First-principles data

* monoclinic Cs4CdAs14 (C2): r2SCAN+rVV10 formation energy per atom -0.3 eV/atom